DFT results

Cd3ZnTe2Se2 in Cm, P1 chemical order, 50% hetero-pairs
functional: DFT-PBEsol
electron effective mass m*: 0.05 mₑ